Computed values

hexagonal Ni4Co9Y3B2 in P6/mmm
functional: PBE
V/N: 13 Å³ per atom